BaIrIn2 (Cmcm), at 3 GPa by LDA -> density of states within about 0.2 eV of the Fermi energy 0.473 states/eV per atom
rhombohedral Al₃Cu₃Ru (R3m, rhombohedral), uniaxial [11-20] strain of +2% by r2SCAN -> density of states within about 0.2 eV of the Fermi energy 0.504 states/eV per atom, E_strained − E_unstrained 1.119 meV atom⁻¹, uniaxial stress σ (positive in tension) 1.596 GPa
tetragonal Ni₅Co (P4/mmm, tetragonal), (001) plane strained biaxially by +0.5% by AM05 -> density of states within about 0.2 eV of the Fermi energy 1.421 states/eV per atom, electron spin polarization in an energy window around EF -76.11 %, largest on-site spin moment 1.630 Bohr magnetons
tetragonal InFe₆Ge (P4/mmm, tetragonal) by HSE06 (remark: doubtful: it relaxed to a cell whose proportions differ from the given one's by over 8%) -> density of states within about 0.2 eV of the Fermi energy 0.410 states/eV per atom, electron spin polarization in an energy window around EF -49.98 %, largest on-site spin moment 3.178 Bohr magnetons
hexagonal Ru₂B₃ (P6₃/mmc, hexagonal), +3.38% [11-20]/[0001] shear strain by WC -> density of states within about 0.2 eV of the Fermi energy 0.207 states/eV per atom
tetragonal Pd₄Sr₂Si₃ (I-4m2, tetragonal) by LDA (remark: doubtful) -> density of states within about 0.2 eV of the Fermi energy 0.679 states/eV per atom
B2 plutonium monoselenide by vdW-DF-cx+SOC -> density of states within about 0.2 eV of the Fermi energy 1.877 states/eV per atom, largest on-site spin moment 5.211 Bohr magnetons, maximum absolute local orbital moment 2.178 Bohr magnetons
tetragonal InNi₆Mn (P4/mmm, tetragonal) by r2SCAN -> density of states within about 0.2 eV of the Fermi energy 0.575 states/eV per atom, electron spin polarization in an energy window around EF -30.61 %, largest on-site spin moment 3.614 Bohr magnetons
rhombohedral VZrHfTe₆ (R3, rhombohedral) by r2SCAN+D3(BJ) -> density of states within about 0.2 eV of the Fermi energy 0.449 states/eV per atom, electron spin polarization in an energy window around EF 59.20 %, largest on-site spin moment 1.954 Bohr magnetons
rhombohedral CrV₂TiC₄ (R3m, rhombohedral), (0001) plane strained biaxially by +1.5% by r2SCAN -> density of states within about 0.2 eV of the Fermi energy 0.563 states/eV per atom, E_strained − E_unstrained 8.125 meV atom⁻¹, mean in-plane stress σ∥ (positive = tensile) 9.058 GPa
Nb8Pb (I4/mmm) by PBEsol -> density of states within about 0.2 eV of the Fermi energy 1.110 states/eV per atom, Hill shear modulus 39.56 GPa, Young's modulus (Voigt–Reuss–Hill average) 109.9 GPa, elastic stiffness c11 198.5 GPa, elastic stiffness c12 154.5 GPa, elastic stiffness c13 135.7 GPa
CrB-type tungsten monoboride, uniaxial [010] strain of +1.6% by LAK -> density of states within about 0.2 eV of the Fermi energy 0.375 states/eV per atom, average Fermi velocity 6.982 10⁵ m/s
monoclinic Mo₂TiHfN₂ (Pm, monoclinic), +6.75% [001]/[010] shear strain by WC -> density of states within about 0.2 eV of the Fermi energy 0.471 states/eV per atom
hexagonal MoN (molybdenum mononitride) (P6₃/mmc, hexagonal), uniaxial [1-100] strain of +1.6% by LDA -> density of states within about 0.2 eV of the Fermi energy 0.401 states/eV per atom
rhombohedral Ce₂SeH₄ (R-3m, rhombohedral) by PBEsol+SOC -> density of states within about 0.2 eV of the Fermi energy 1.933 states/eV per atom, largest on-site spin moment 0.830 Bohr magnetons, maximum absolute local orbital moment 0.677 Bohr magnetons
tetragonal Cd₂Sn₂SeTe₃ (I4/mmm, tetragonal) by LDA -> density of states within about 0.2 eV of the Fermi energy 0.259 states/eV per atom